Simulation summary

When Cr on Sn's site in rutile SnO2 (space group P42/mnm) (charge 0, spin 1, about D2h symmetry, nucleus: Sn with 6 O at 2.06 to 2.08 Å, 3.69 Å from the atom with the most spin, mean of 4 alike) is calculated with PBEsol on HSE06 geometries (remark: the isotropic part lacks core polarization), the a_iso(¹¹⁹Sn) is -40.3 MHz and the ¹¹⁹Sn dipolar hyperfine coupling T (A∥ = a_iso + 2T) is -1.40 MHz.
We ran RPBE//rev-vdW-DF2 on the reaction H2O* + O* → 2 OH* on Rh(211) precovered with 7.5 O per nm² (1.07 nm² cell) (remark: the layer rearranges into a higher form than its reference, and a lower one may exist) and found that its activation energy Ea (reference: reactants adsorbed separately) is 0.31 eV, its reverse barrier referenced to the products adsorbed separately is 0.92 eV and its transition-state energy relative to that on the clean surface, both referenced to the gas phase is 1.24 eV.
When the band of the antisymmetric N-H stretch of hydrogen-bonded NH2 bonded to Al and Hf (one mode per cell) at the reacting site after the step N-H* + N-Hf(NH2)3* → (N)2Hf(NH2)2* + NH3 (earlier: HfCl4 binds at N-H and loses Cl as HCl, then NH3 replaces the grafted group's Cl with NH2, releasing HCl (three times)) on AlN(10-10), with one NH2 on each top Al and one H on each top N (0.9 nm² cell) is calculated with PBEsol (remark: not checked against measurements; the product may have lower forms; rough, from few k-points), the absolute IR intensity A per cell (E ∥ surface, both directions summed) is 440 km/mol.
When the AbC BcA-stacked SnSSe/SnS2 heterobilayer with SnSSe on top, ordered Se-Sn-S from the bottom (registry given bottom first, anions in caps, strained to a shared lattice constant a) is calculated with optB86b-vdW (remark: not checked against measurements), the Ev vs. top-surface vacuum level is -6.336 eV and the vacuum-aligned CBM (top-side vacuum reference) is -5.875 eV.
When flat-held layered hexagonal ZnO containing S substituents on 8.33% of anion sites (fully relaxed Zn48O44S4 supercell) is calculated with PBEsol (remark: not checked against measurements), the relative energy with respect to the wurtzite phase is 156.0 meV per formula unit.
When SiH4* dissociation into SiH3* and H* on Si-terminated CoSi2(111) with 5.4 preadsorbed Co atoms per nm² (periodic surface cell of 1.12 square nanometres) is calculated with harmonic transition-state theory on rev-vdW-DF2 (remark: this method missed its lab check on clean surfaces' barriers; no saddle was found on the path), the base-10 logarithm of the per-site reverse rate constant in s⁻¹ at 300 °C and unit coverages is 5.2 and the base-10 logarithm of the reactive sticking coefficient at 300 °C is 0.0.
We ran r²SCAN on the N–H complex (N_C–H_i) in diamond (carbon) (charge +1, C3v symmetry, atom: the defect's N, with 1 H and 3 C as neighbours) and found that its largest principal self-force constant with all other atoms frozen is 52.3 eV/Å², its self-force constant along the middle principal axis with the rest of the lattice frozen is 41.4 eV/Å² and its on-site force constant along the softest direction (all other atoms fixed) is 39.8 eV/Å².
We ran RPBE//r2SCAN+rVV10 on the removal of one surface atom as H2O(g) on initially clean rutile GeO2(110) with 3.7 adsorbed HCl molecules per nm² (in-plane supercell area: 1.07 nm2) (remark: not checked against measurements; an upper bound; sensitive to the slab's thickness) and found that its removal energy of the most easily removed site found, with surface species providing any ligands is 2.19 eV.
We ran rev-vdW-DF2//r2SCAN+rVV10 on the etch step (*O)SiF3 + ClF3(g) → *OClF2 + SiF4(g) (ClF3 breaking the last Si-O back bond; once the site has reacted with 1 HF) on fluorine-terminated (0001) surface of α-quartz SiO2 (9.7 F atoms per nm²) (lateral cell size: 1.44 nm²) (remark: not checked against measurements; a better way to the gas may need less) and found that its desorption energy of the gas-phase product is 0.17 eV.
When a substrate-free ZrO2 film 6 cation layers thick, cut parallel to the (001) plane of the monoclinic P21/c crystal (2 × 1 lateral supercell, no passivation, Sc_Zr ×2 and V_O ×1 per 54 Å² cell, dopants in the outermost cation plane) is calculated with r2SCAN+rVV10 (remark: this method missed its lab check; the doped film is only metastable with the dopants in the middle; includes a rearrangement of a face with the dopants in the middle), the ΔE_seg from the slab center, negative if favorable is -0.718 eV per Sc.
When vacant As site near the boundary between Al2O3 and In0.5Ga0.5As(110) (5.0 Å into the In0.5Ga0.5As from interface 1, the upper (110) face of In0.5Ga0.5As against Al2O3, at a site bonded to 2 Ga + 2 In, Fermi level at the VBM of In0.5Ga0.5As, against grey As) is calculated with r²SCAN (remark: one site in one model; not checked against measurements), the formation energy of the 0 charge state is 2.91 eV.
We ran r2SCAN molecular dynamics on the recoil ejection of GeO from the surface of initially clean asymmetric-dimer Ge(100)-p(2×2) with O added to a coverage of 0.8 × 10¹⁴ atoms/cm² (GeO kicked as a unit along the outward surface normal, shared ligands included, bound by 2 Ge-Ge and 1 O-Ge bonds, Ge 0.07 Å below the topmost atom, 1.28 nm² supercell, T = 0 K, one 5.461 eV recoil trajectory) and found that its net spin moment inside the atomic spheres of the GeO at 201.34 fs is 0.00 μ_B.
We ran LAK on r2SCAN geometries on an H atom (neighbours Ga at 1.55 Å (which has 3 O); nearest O at 2.63 and 2.76 Å) at interstitial H (charge -1; as H on metal; nearest metals Ga at 1.5 Å, In at 2.7 Å, Ga at 2.8 Å, Ga at 3.5 Å and Ga at 3.6 Å) in amorphous indium gallium oxide with an atomic In:Ga ratio of 1:2 (remark: such values missed their lab check, which had only other elements; a learned potential made the glass; usually not the lowest form at this charge; includes a lasting rearrangement of the glass) and found that its ²H C_Q is 0.083 MHz and its electric field gradient asymmetry parameter is 0.11.
When N at the O position (N_O) in ferroelectric orthorhombic hafnium oxide (charge +1, at a 3-fold site of O, C1 symmetry, local vibrational mode: the only one) is calculated with RPBE at r2SCAN's lattice (remark: its lab check passed, but had no case like this; may lie within the host's longitudinal optical band), the ω_harm is 783 cm-1.
We ran PBEsol on r2SCAN geometries on Zr impurity in Ta2C (tantalum hemicarbide) (space group P-3m1, #164) (chemical-potential range limited by precipitation of the pure elements or by vacancies forming spontaneously, without other compounds as competing phases) (remark: the same calculation in r2SCAN missed its lab check) and found that its activation energy for Ta-vacancy-mediated diffusion at equilibrium under Ta-rich conditions, referenced to the most stable site is 8.82 eV and its activation energy for Ta-vacancy-mediated diffusion at equilibrium under C-rich conditions, referenced to the most stable site is 7.82 eV.
When Ga on Ta's site in Aurivillius-phase SrBi2Ta2O9 (space group Cmc21) (in the growth that favours it most, with chemical potentials relative to the elements of -3.65 eV for Ga and -8.85 eV for Ta) is calculated with r2SCAN with HSE06 band edges (remark: not checked against measurements), the ΔEf(q = 0) with the Fermi energy at the VBM is 2.75 eV, the ΔEf(q = -2) with the Fermi energy at the VBM is 4.71 eV and the formation energy with the Fermi level at midgap is 0.94 eV.